Computed values

crystal  space group  theory  result
VCrP  P4/nmm  PBE  cell volume per atom 12 A^3/atom
RhOCl2  Immm  r²SCAN+rVV10  formation energy per atom -0.7 eV/atom